Crystal & Case & Method & Remark & Intrinsic-atomic-orbital (IAO) charge of Si (ground state) [e] \\
\hline
SiO2 on Si(001) (model 2) & Si atom (bonded to 1 O at 1.68 Å and 3 Si at 2.34 to 2.40 Å; 2.0 Å from the defect's centre; 2.7 Å into the Si from the interface) at a regular Si-Si bond with added Cl (charge +1; 1.5 Å into the Si from the interface) in a stack & hybrid DFT (HSE06) & one small model of the interface; the named bond stays whole, and another breaks & 0.55 \\